1. wurtzite AlN with 16.7% Ga and 16.7% La on the cation sublattice, cell and ions relaxed to zero stress, single Al₃₂Ga₈La₈N₄₈ SQS cell: DFT-HSE06 ε⊥(0) relative to c at fixed strain 11.46, static dielectric constant parallel to c at constant strain, ε∥^S 13.23
2. Si, N_Si–V_Si pair, charge 0, spin 1/2, about Cs symmetry, nucleus: Si with 4 Si at 2.35 to 2.36 Å, 5.88 Å from the atom with the most spin: PBEsol on HSE06 geometries (remark: the isotropic part lacks core polarization) Fermi-contact hyperfine coupling a for silicon-29 -14.1 MHz, ²⁹Si anisotropic HFCC A_aniso (A∥ = A_iso + 2A_aniso) -1.55 MHz
3. NiAl [Pm-3m], S trapped at a vacancy of Ni, S next to 8 Al and 6 Ni, including the vacancy's formation, S taken from S2 gas, removed Ni referred to the pure element: PBEsol on rescaled r²SCAN geometries (remark: not checked against measurements) solution energy without ZPE correction 1.46 eV, solution energy E_sol with r²SCAN ZPE 1.46 eV
4. gas-phase reaction V(iPr)4 → V(iPr)3 + iPr: r²SCAN-D4//PBE0-D3(BJ) ΔH_diss(298 K) of the bond 182.9 kJ mol⁻¹